First-principles data

According to GGA-PBE, a (110)-oriented CoVSi surface (space group F-43m, No. 216) (7.7 Å film) has a workfunction of 4.4 eV.
At the HSE level, a 2D slab of Ge2Sc2Se5 (space group P-3m1, No. 164) (1 layer) shows a calculated E_gap of 1.4 eV.
According to GGA-PBEsol, a substitutional Zn impurity at the Ni site (ZnNi) (site 3 of 3) in NiCuS2 (space group P3m1, No. 156) (1 in 9) has a unit cell dimension a of 3.615 angstrom, a lattice parameter c of 16.32 angstrom, an average nearest-neighbor distance at the 3-coordinate dopant site of 2.348 angstrom and a ΔV_atom/V_atom of 1.126 %.
At the TPSS level, CaMg3O4 (space group Pm-3m) (remark: doubtful: it includes the strain energy of another functional's geometry) shows a formation energy per atom of -2.7 eV/atom.
According to r²SCAN, InScY2N4 (space group I-4m2, No. 119) has a K_0 of 179 GPa.
According to SevenNet-0 (machine-learned potential), γ-triphosphorus pentanitride (space group Imm2, No. 44) has a formation energy per atom of -0.3 eV/atom. In experiments on P3N5 (phase not stated), the formation enthalpy is -71.4 kcal/mol, or -0.387 eV/atom (relative to white phosphorus).
At the GGA-PBEsol level, the (110) surface of beta-tin Si (space group I41/amd) (16.9 Å film) shows a calculated E_gap of 0.0 eV. Experimentally, bulk Si (phase not stated) has a band gap of 1.17 eV (indirect, X valley).
At the GGA-PBEsol level, the (0001) surface of α-quartz SiO2 (space group P3221) (10.9 Å film) shows an E_vac − E_CBM of 4.6 eV. In the lab, SiO2 (amorphous) shows an electron affinity of 0.9 eV (300 K, approximate).
According to LDA, a 2D slab of Sb4Se3Te3 (space group Pm, No. 6) (1 layer) (remark: doubtful) has a valence band maximum below the vacuum level of 4.9 eV.
According to HSE06@PBE, a (100)-oriented ZnMgF4 surface (space group Cmmm, No. 65) (12.9 Å film) has a valence band maximum below the vacuum level of 10.9 eV.
At the r²SCAN level, Y2AsPO8 (space group I-4m2, No. 119) shows a volume of 13 Å3/atom.
At the GGA-PBE level, In substituting for Au in hcp Au (space group P63/mmc) (1 in 36) shows a mean density of states in a window of roughly ±0.4 eV centred on E_F of 0.290 states/eV per atom.